Simulation summary

Formula & Space group & System & Method & Remark & Result \\
\hline
tetragonal Tl₂BrI & P4/mmm, tetragonal & - & PBE & doubtful & orientationally averaged effective hole mass (harmonic average) 0.688 m_0 \\
tetragonal BaPbSn₂O₆ & P4₂/mcm, tetragonal & - & PBE & - & orientationally averaged effective hole mass (harmonic average) 1.450 m_0; energy relative to the I4̄2m ordering 5.466 meV/atom \\
In2AlSb3 & I-4m2 & - & LDA & doubtful: the gap is so narrow that the bands may be inverted & orientationally averaged effective hole mass (harmonic average) 0.048 m_0 \\
tetragonal AlSiGeTaO₈ & I4̄m2, tetragonal & -0.5% biaxial strain in the (001) plane & LDA & doubtful & orientationally averaged effective hole mass (harmonic average) 1.389 m_0 \\
orthorhombic CsAuCuCl₃ & Ama2, orthorhombic & - & PBE & doubtful & orientationally averaged effective hole mass (harmonic average) 7.754 m_0 \\
monoclinic MoSeTe & Pm, monoclinic & +1.6% biaxial strain in the (001) plane & rev-vdW-DF2 & - & orientationally averaged effective hole mass (harmonic average) 1.307 m_0; strain energy 6.030 meV/atom; mean biaxial stress (tension positive) 2.659 GPa \\
tetragonal PbZrO₃ & I4/m, tetragonal & - & r2SCAN+rVV10 & - & orientationally averaged effective hole mass (harmonic average) 1.105 m_0 \\
tetragonal Pb₂ZrHfO₆ & P4mm, tetragonal & +1% biaxial strain in the (001) plane & PBE & - & orientationally averaged effective hole mass (harmonic average) 0.679 m_0; strain energy 1.875 meV/atom; mean biaxial stress (tension positive) 2.267 GPa \\
orthorhombic KScSn₂O₆ & Amm2, orthorhombic & on the lattice of KScTi2O6 & PBE & - & orientationally averaged effective hole mass (harmonic average) 1.545 m_0 \\
Rb2PbSeSO6 & R-3m & on the lattice of Rb2CdSeSO6 & r2SCAN & - & orientationally averaged effective hole mass (harmonic average) 4.099 m_0 \\
rhombohedral Ti₂Si₃C₅ & R3m, rhombohedral & -1.2% biaxial strain in the (0001) plane & r2SCAN & doubtful & orientationally averaged effective hole mass (harmonic average) 0.732 m_0 \\
trigonal ScAl₂BAs₄ & P3m1, trigonal & - & PBEsol & - & orientationally averaged effective hole mass (harmonic average) 0.366 m_0 \\